Calculated properties

rVV10 run on ordered CrSe1.25S0.75 (space group Cm, no. 8) finished: average electron effective mass = 1.40 mₑ
WC run on Cd2YLa (space group Fm-3m, no. 225) (remark: doubtful: it includes the strain energy of another functional's geometry) finished: formation enthalpy = -0.3 eV atom⁻¹
hybrid DFT (HSE06) run on MnTi3Ta2 (space group R-3m, no. 166) (remark: without LO-TO splitting) finished: highest phonon wavenumber at q = 0 (without LO–TO splitting) = 349 cm⁻¹
PBEsol+SOC run on ScRhPd2 (space group P4/mmm) finished: DOS within ~0.2 eV of EF = 1.050 states/eV per atom
r2SCAN+D3(BJ) run on ZrHfS3Te (space group Cm, no. 8), biaxially strained by +0.75% in the (100) plane finished: E_strain = 1.196 meV/atom, average in-plane stress (tensile positive) = 1.029 GPa
DFT-PBEsol run on CsLaTe2 (space group R3m), -2.4% uniaxial strain along [11-20] finished: calculated direct gap Eg,dir = 1.843 eV
BLYP run on SnCdAsSb (space group R3m, no. 160) finished: calculated band-gap energy = 0.0 eV
DFT (r2SCAN) run on ordered AlP0.5As0.5 (space group P-4m2, no. 115), uniaxial strain ε = +2.4% along [001] finished: E_strain = 3.485 meV/atom, σ (uniaxial, tension positive) = 2.213 GPa